First-principles data

r2SCAN predicts that vanadium on the Hf site (6-fold site) in Ge2 Hf3 (space group P4/mbm) (site fraction 1/18) has a DOS near EF (about ±0.4 eV) of 0.570 states/eV per atom.